DFT results

- the reaction Al(CH2CHCH2)(N(CH3)2)* → Al(N(CH3)2)* + CH2CHCH2* on Al/Ir-terminated IrAl(110): r²SCAN+rVV10//rev-vdW-DF2 (remark: the same calculation in rev-vdW-DF2 missed its lab check) forward activation barrier from the adsorbed reactant 0.40 eV
- cyclo[CCHCHCHCH]* → CHCHCHCCH* on Al-terminated RuAl(100): optB88-vdW//rev-vdW-DF2 (remark: the same calculation in rev-vdW-DF2 missed its lab check) forward activation barrier from the adsorbed reactant 1.80 eV
- the reaction SiClCH3* → CH3* + SiCl* on Ru/Si-terminated CsCl-type RuSi(110): r²SCAN+rVV10//rev-vdW-DF2 (remark: the same calculation in rev-vdW-DF2 missed its lab check) forward activation barrier from the adsorbed reactant 1.23 eV
- *CH3CHOH → *CH2CHOH + *H over Ru(0001): rev-vdW-DF2 (remark: this method missed its lab check) forward activation barrier from the adsorbed reactant 0.44 eV
- SiF3I* → SiF3* + I* on the Si-terminated C54-TiSi2(111) surface: rev-vdW-DF2 (remark: this method missed its lab check) forward activation barrier from the adsorbed reactant 0.24 eV, transition-state level on the energy profile, with the gas-phase reactant as zero -0.08 eV
- surface reaction COH_ads → OH_ads + C_ads over Cu(111): optB88-vdW//rev-vdW-DF2 (remark: the same calculation in rev-vdW-DF2 missed its lab check) forward activation barrier from the adsorbed reactant 2.13 eV
- the reaction SiHCH3* → SiCH3* + H* on Co/Si-terminated CoSi2(110): rev-vdW-DF2 (remark: this method missed its lab check) forward activation barrier from the adsorbed reactant 0.16 eV
- reaction SiC* → C* + Si* on Si-terminated NiSi2(111): r²SCAN+rVV10//rev-vdW-DF2 (remark: the same calculation in rev-vdW-DF2 missed its lab check; the surface itself rearranges) forward activation barrier from the adsorbed reactant 1.09 eV
- elementary step CHNH* → HCN* + H* at the Al/Rh-terminated (110) surface of RhAl: rev-vdW-DF2 (remark: this method missed its lab check; further bonds break past the saddle) forward activation barrier from the adsorbed reactant 1.53 eV
- reaction Rh(acac)(CO)2* → Rh(acac)(CO)* + CO* on Rh(211), acac: acetylacetonate: r²SCAN+rVV10//rev-vdW-DF2 (remark: the same calculation in rev-vdW-DF2 missed its lab check; the slab's lower magnetic state isn't used) forward activation barrier from the adsorbed reactant 0.13 eV, transition-state level on the energy profile, with the gas-phase reactant as zero -4.64 eV
- reaction SiCH3* → CH3* + Si* on Si-terminated MnP-type RhSi(011) (axes b < a < c): rev-vdW-DF2 (remark: this method missed its lab check) forward activation barrier from the adsorbed reactant 1.02 eV
- MoO(NH)(ad) → Mo(NH)(ad) + O(ad) on β-Mo2N(001) (Mo/N-terminated): rev-vdW-DF2 (remark: this method missed its lab check; the saddle has no imaginary mode on a rigid slab) forward activation barrier from the adsorbed reactant 2.12 eV
- reaction Hf(N(CH3)2)4(NH)* → Hf(N(CH3)2)4* + NH* on Hf/N-terminated HfN(100): rev-vdW-DF2 (remark: this method missed its lab check; the program warned about an electronic state) forward activation barrier from the adsorbed reactant 1.94 eV
- elementary step Ti(NH)Br2* → Ti(NH)Br* + Br* at the N/Ti-terminated (100) surface of TiN: rev-vdW-DF2 (remark: this method missed its lab check) forward activation barrier from the adsorbed reactant 1.04 eV
- reaction CH3CH* → CH3C* + H* on Si-terminated ZrSi2(021) (axes c < a < b): rev-vdW-DF2 (remark: this method missed its lab check) forward activation barrier from the adsorbed reactant 0.72 eV
- elementary step CHNH* → HCN* + H* on the Al-terminated (110) surface of γ-TiAl: r²SCAN+rVV10//rev-vdW-DF2 (remark: the same calculation in rev-vdW-DF2 missed its lab check; the slab's lower magnetic state isn't used) forward activation barrier from the adsorbed reactant 0.53 eV
- *C2H5 → *CH3CH + *H over Ni(111): optB88-vdW//rev-vdW-DF2 (remark: the same calculation in rev-vdW-DF2 missed its lab check) forward activation barrier from the adsorbed reactant 0.47 eV
- Al(C2H5)F* → AlF* + C2H5* on Al-terminated Al3Ti(110): RPBE//rev-vdW-DF2 (remark: the top lies below the separated reactants or products) forward activation barrier from the adsorbed reactant 0.51 eV
- the reaction Al(CH3)2F* → Al(CH3)2* + F* on Al-terminated Al3Ta(110): RPBE//rev-vdW-DF2 forward activation barrier from the adsorbed reactant 0.59 eV, transition-state level on the energy profile, with the gas-phase reactant as zero -0.18 eV
- elementary step CHNH2* → CNH2* + H* at the Ni/Si-terminated (111) surface of NiSi: r²SCAN+rVV10//rev-vdW-DF2 (remark: the same calculation in rev-vdW-DF2 missed its lab check) forward activation barrier from the adsorbed reactant 1.48 eV
- reaction Ta((CH3)3CN)(N(CH3)2)2(NH)* → Ta((CH3)3CN)(HN(CH3)2)(N(CH3)2)N* on N-terminated ε-TaN(10-11): optB88-vdW//rev-vdW-DF2 (remark: the same calculation in rev-vdW-DF2 missed its lab check) forward activation barrier from the adsorbed reactant 1.17 eV
- CH3C(C)(CH3)NH2* → CH3C(C)CH3* + NH2* on Mo(110): rev-vdW-DF2 (remark: this method missed its lab check) forward activation barrier from the adsorbed reactant 0.64 eV
- the reaction CNH2* → CNH* + H* on Ir(111): r²SCAN+rVV10//rev-vdW-DF2 (remark: the same calculation in rev-vdW-DF2 missed its lab check) forward activation barrier from the adsorbed reactant 1.39 eV
- the reaction Ni(CH2CHCH)* → Ni* + CH2CHCH* on Al/Ni-terminated NiAl(110) precovered with 6.4 Al(CH3) per nm², 0.94 nm² cell: rev-vdW-DF2 (remark: this method missed its lab check on clean surfaces' barriers; the layer rearranges into a higher form than its reference, and a lower one may exist; an adsorbed state may be short-lived; the barrier may be far too high, as the path may not begin at the reactant's lowest pose; the saddle has no imaginary mode on a rigid slab; the barrier may be too low, as DFT didn't follow the whole path) forward activation barrier from the adsorbed reactant 1.02 eV, activation barrier for the back reaction starting from separately adsorbed products 1.33 eV
- the reaction CO* → C* + O* on Pt(111): RPBE//rev-vdW-DF2 forward activation barrier from the adsorbed reactant 3.86 eV, transition-state level on the energy profile, with the gas-phase reactant as zero 2.45 eV
- reaction cyclo[CH2CH2CHCHCH]* → CpH* + H* on Ni-terminated δ-Ni2Si(100) (axes b < a < c): r²SCAN+rVV10//rev-vdW-DF2 (remark: the same calculation in rev-vdW-DF2 missed its lab check) forward activation barrier from the adsorbed reactant 0.06 eV
- reaction TaH3Cp2* → TaH3(Cp)* + (Cp)* on Si-terminated TaSi2(10-12): r²SCAN+rVV10//rev-vdW-DF2 (remark: the same calculation in rev-vdW-DF2 missed its lab check; it probably has a faster way to split; DFT didn't follow the whole path) forward activation barrier from the adsorbed reactant 0.94 eV, transition-state level on the energy profile, with the gas-phase reactant as zero -0.60 eV
- elementary step SiHCl3* + * → SiCl3* + H* on NbSi2(10-12) with Si termination: optB88-vdW//rev-vdW-DF2 (remark: the same calculation in rev-vdW-DF2 missed its lab check; the saddle is mainly another motion than the bond's breaking) forward activation barrier from the adsorbed reactant 0.21 eV, transition-state level on the energy profile, with the gas-phase reactant as zero -0.30 eV
- elementary step HN(CH3)2* + * → N(CH3)2* + H* on Mo3Si(110) with Si termination: RPBE//rev-vdW-DF2 forward activation barrier from the adsorbed reactant 1.23 eV, transition-state level on the energy profile, with the gas-phase reactant as zero 0.85 eV
- reaction (MeCp)* → cyclo[C(CH2)CHCHCHCH]* + H* on Sc/Si-terminated ScSi(010) (axes c < a < b): rev-vdW-DF2 (remark: this method missed its lab check) forward activation barrier from the adsorbed reactant 0.96 eV
- reaction W(Cp)* → W(cyclo[CCHCHCHCH])* + H* on W(110): RPBE//rev-vdW-DF2 forward activation barrier from the adsorbed reactant 0.93 eV
- SiHCl2_ad → SiCl2_ad + H_ad on PtSi (011) (Si-terminated, axes b < a < c): optB88-vdW//rev-vdW-DF2 (remark: the same calculation in rev-vdW-DF2 missed its lab check) forward activation barrier from the adsorbed reactant 0.58 eV